rock-salt CeSb, (001) surface plane, t$_{film}$ = 15.7 Å by LDA (VWN) (remark: doubtful) → net moment 0.41 μB per atom
Ti$_3$Au$_4$Al [I4/mmm], (100) surface plane, t$_{film}$ = 6.6 Å by HISS → net moment 0.56 μB per atom
Pt$_4$Ni [I4/m], (110) surface plane, t$_{film}$ = 8.6 Å by DFT (PBEsol) → net moment 0.21 μB per atom
V$_2$TiO$_5$ [Cmcm], (010) surface plane, t$_{film}$ = 9.6 Å by DFT (PBEsol) → net moment 0.50 μB per atom
Ba$_2$SrFeO$_6$ [I4/m], (100) surface plane, t$_{film}$ = 8.8 Å by HSE06 hybrid DFT → net moment 0.40 μB per atom
InMnI$_3$, slab cut parallel to the (110) plane, film thickness ~8 Å, plane indexed on the ordered lattice by HSE06 hybrid DFT (remark: not the ground state) → net moment 1.00 μB per atom
Fe$_3$Al, slab cut parallel to the (10$\bar{1}$0) plane, film thickness ca. 9 Å, Miller–Bravais indices {10-10} in the underlying hexagonal lattice by DFT-LDA → net moment 1.27 μB per atom
Fe$_5$Si [P$\bar{3}$m1], (11$\bar{2}$0) surface plane, t$_{film}$ = 5.9 Å by r2SCAN meta-GGA → net moment 2.14 μB per atom
Rh$_3$Co$_4$Ti [Pmm2] by MS0 → net moment 0.59 μB per atom
BaCaZn, (110) film, about 11 Å thick, with Eu for the outermost Ba by DFT (PBEsol) → net moment 1.21 μB per atom
ScHfIrCo [F-43m] by DFT (PBEsol) → net moment 0.22 μB per atom
WIr3Co2 [C2/m], (110) surface, 5.1 Å film by r2SCAN meta-GGA → net moment 0.75 μB per atom